Computed values

Task: estimate the HSE06+D3 result for rhombohedral nitrogen (space group R-3c) (at 0.5 GPa).
Answer: average nearest-neighbor distance ⟨d_NN⟩ 1.102 Å, minimum first-shell distance around N 1.101 Å and longest N bond length in the first coordination shell 1.102 Å

Q: What does PBE+U give for tetragonal ordered Cs0.5Rb0.5VF4 (space group P4/nmm)?
A: The cell volume per atom is 17.4 Å³/atom.

Q: What does WC give for hexagonal Hf2FeN (space group P63/mmc)?
A: The magnetic moment per atom is 0.18 μB/atom.

Task: estimate the rev-vdW-DF2 result for monoclinic GeSb2SeTe3 (space group Pm) (-1% biaxial strain in the (001) plane).
Answer: a 7.212 Å, unit cell dimension b 4.177 Å, c-axis lattice parameter 14.01 Å, density 6.220 g/cm^3, average nearest-neighbor distance ⟨d_NN⟩ 2.917 Å and minimum first-shell distance around Sb 2.973 Å

Q: What does PET-OMat-S (machine-learned potential) give for monoclinic K2SrCd2Te4 (space group C2/m) (-2.4% biaxial strain in the (010) plane)?
A: The elastic strain energy is 4.745 meV/atom and the average in-plane normal stress (+ tensile, − compressive) is -0.866 GPa.

Q: What does mBJ give for monoclinic Sr2ZnO2Cl2 (space group C2/m)?
A: The m_e* is 0.53 m_e.

Q: What does MACE-MPA-0 (machine-learned potential) give for orthorhombic PtCoAl (space group Pnma)?
A: The cell volume per atom is 13.5 Å³/atom.

Task: estimate the GGA-PBEsol result for trigonal ordered Mg0.5Cd0.25Zn0.25S (space group P3m1) (remark: without LO-TO splitting).
Answer: highest phonon wavenumber at q = 0 (without LO–TO splitting) 381 cm^-1